DFT results

ωB97M-V/SMD//B3LYP-D4 with 12 explicit outer waters gives the aqueous [TaO(C6H4O2)(OH)3]²⁻ ion (octahedral, singlet, ligand bound by 2 phenolic O; ligand, in any protonation state: catecholate) a total charge on the outer waters from IAO population analysis of -0.62 e.